Formula & System & Method & Remark & N 1s XPS binding energy referred to the vacuum level of the surface before adsorption and calibrated to a single measured peak [eV] \\
\hline
silanol-terminated SiO$_2$ (α-cristobalite, (101) face) with 4.9 single ≡Si–OH sites per nm² & N atom (in C5H15N2Si; bonded to 2 C and Si) of the adsorbed product of the step O-H* + SiMe2(NMe2)2 → O-SiMe(NMe2)2* + CH4, adsorption density 0.61 nm⁻² & r2SCAN ΔSCF on r2SCAN+rVV10 geometries & its lab check passed, but had no case like this; the product may have lower forms & 403.99 \\